NiPdSi2 (P4mm)
functional: r2SCAN
a-axis length: 3.242 angstrom
c: 4.885 angstrom
mass per unit volume: 7.155 g/cc
average distance from each atom to its closest neighbor: 2.354 angstrom

GaLu4Mg3 (P4/mmm)
functional: r2SCAN
a-axis length: 3.645 angstrom
c: 14.65 angstrom
mass per unit volume: 7.188 g/cc
average distance from each atom to its closest neighbor: 3.139 angstrom